{"formula": "SrKAs", "sg": "P4/nmm", "xc": "the relaxation of a second structure type (r2SCAN)", "theoretical half-Heusler KS band gap E_g^KS [eV]": 1.45}